Calculated properties

[r2SCAN with HSE06's shift] amorphous Ge30As11Se52S7 (remark: a learned potential made the glass; this method failed a lab check: Tauc gap, between like materials): calculated Eg (Tauc) = 1.597 eV
[r2SCAN with HSE06's shift] a-Te-Se-As-Ge (29 at.% Se, 20 at.% As and 16 at.% Ge, balance Te) (remark: a learned potential made the glass; this method failed a lab check: Tauc gap, between like materials): calculated Eg (Tauc) = 0.901 eV
[r2SCAN with HSE06's shift] a-Hf-Si-Zr-O (cation ratio Hf:Si:Zr = 63:30:7) (remark: a learned potential made the glass): calculated Eg (Tauc) = 5.548 eV, n (λ = 633 nm) = 1.925
[r2SCAN with HSE06's shift] a-Se-Sb-As-Te (31 at.% Sb, 12 at.% As and 5 at.% Te, balance Se) (remark: a learned potential made the glass; this method failed a lab check: Tauc gap, between like materials): calculated Eg (Tauc) = 1.325 eV
[r2SCAN with HSE06's shift] a-HfLaON (24.6 at.% Hf, 13.9 at.% La, 44.3 at.% O and 17.2 at.% N) (remark: a learned potential made the glass): calculated Eg (Tauc) = 3.714 eV, n (λ = 633 nm) = 2.266
[r2SCAN with HSE06's shift] amorphous aluminum hafnium magnesium oxide (Hf/(Al+Hf+Mg) = 0.17, Mg/(Al+Hf+Mg) = 0.16) (remark: a learned potential made the glass): calculated Eg (Tauc) = 5.815 eV, n (λ = 633 nm) = 1.778
[r2SCAN with HSE06's shift] amorphous Si50Al18Sr18Ti14 oxide (remark: a learned potential made the glass): calculated Eg (Tauc) = 4.843 eV, n (λ = 633 nm) = 1.663
[r2SCAN with HSE06's shift] a-Zr-Si-O (cation ratio Zr:Si = 64:36) (remark: a learned potential made the glass): calculated Eg (Tauc) = 5.356 eV, n (λ = 633 nm) = 1.948
[r2SCAN with HSE06's shift] a-SrBAlSiON (14.2 at.% Sr, 12.8 at.% B, 10.5 at.% Al, 8.2 at.% Si, 31.5 at.% O and 22.8 at.% N) (remark: a learned potential made the glass): calculated Eg (Tauc) = 4.579 eV, n (λ = 633 nm) = 1.787
[r2SCAN with HSE06's shift] amorphous Hf51La24Nb20Zr5 oxide (remark: a learned potential made the glass): calculated Eg (Tauc) = 4.549 eV, n (λ = 633 nm) = 2.059
[r2SCAN with HSE06's shift] a-Se-As-Ge (34 at.% As and 26 at.% Ge, balance Se) (remark: a learned potential made the glass; this method failed a lab check: Tauc gap, between like materials): calculated Eg (Tauc) = 1.229 eV
[r2SCAN with HSE06's shift] a-Te-Si-Se (37 at.% Si and 24 at.% Se, balance Te) (remark: a learned potential made the glass; this method failed a lab check: Tauc gap, between like materials): calculated Eg (Tauc) = 1.400 eV
[r2SCAN with HSE06's shift] amorphous aluminum hafnium oxide (Hf/(Al+Hf) = 0.4) (remark: a learned potential made the glass): calculated Eg (Tauc) = 5.822 eV, n (λ = 633 nm) = 1.875
[r2SCAN with HSE06's shift] a-SiCaBAlON (16.7 at.% Si, 11.6 at.% Ca, 9 at.% B, 5.6 at.% Al, 37.7 at.% O and 19.4 at.% N) (remark: a learned potential made the glass): calculated Eg (Tauc) = 5.041 eV, n (λ = 633 nm) = 1.730
[r2SCAN with HSE06's shift] amorphous aluminum tantalum zirconium oxide (Ta/(Al+Ta+Zr) = 0.25, Zr/(Al+Ta+Zr) = 0.24) (remark: a learned potential made the glass): calculated Eg (Tauc) = 5.079 eV, n (λ = 633 nm) = 1.954
[r2SCAN with HSE06's shift] a-Te-Ge-Sb-As (31 at.% Ge, 23 at.% Sb and 8 at.% As, balance Te) (remark: a learned potential made the glass; this method failed a lab check: Tauc gap, between like materials): calculated Eg (Tauc) = 0.341 eV
[r2SCAN with HSE06's shift] amorphous niobium zirconium oxide (Zr/(Nb+Zr) = 0.5) (remark: a learned potential made the glass): calculated Eg (Tauc) = 4.345 eV, n (λ = 633 nm) = 2.200
[r2SCAN with HSE06's shift] amorphous Sn42Mg30Zr20Zn8 oxide (remark: a learned potential made the glass): calculated Eg (Tauc) = 3.493 eV, n (λ = 633 nm) = 1.987
[r2SCAN with HSE06's shift] amorphous tantalum silicon tellurium oxide (Te/(Ta+Si+Te) = 0.31, Si/(Ta+Si+Te) = 0.08) (remark: a learned potential made the glass): calculated Eg (Tauc) = 4.161 eV, n (λ = 633 nm) = 2.044
[r2SCAN with HSE06's shift] amorphous niobium titanium oxide (Nb0.79Ti0.21O2.395) (remark: a learned potential made the glass): calculated Eg (Tauc) = 4.141 eV, n (λ = 633 nm) = 2.192
[r2SCAN with HSE06's shift] a-Te-Sb-P (34 at.% Sb and 14 at.% P, balance Te) (remark: a learned potential made the glass; this method failed a lab check: Tauc gap, between like materials): calculated Eg (Tauc) = 0.675 eV
[r2SCAN with HSE06's shift] amorphous silicon aluminum boron phosphorus oxide (Al/(Si+Al+B+P) = 0.27, B/(Si+Al+B+P) = 0.21, P/(Si+Al+B+P) = 0.08) (remark: a learned potential made the glass): calculated Eg (Tauc) = 7.298 eV, n (λ = 633 nm) = 1.513
[r2SCAN with HSE06's shift] a-Te-Si-Ge-Se (27 at.% Si, 18 at.% Ge and 5 at.% Se, balance Te) (remark: a learned potential made the glass; this method failed a lab check: Tauc gap, between like materials): calculated Eg (Tauc) = 0.919 eV
[r2SCAN with HSE06's shift] amorphous tantalum germanium gallium oxide (Ge/(Ta+Ge+Ga) = 0.2, Ga/(Ta+Ge+Ga) = 0.07) (remark: a learned potential made the glass): calculated Eg (Tauc) = 4.891 eV, n (λ = 633 nm) = 1.958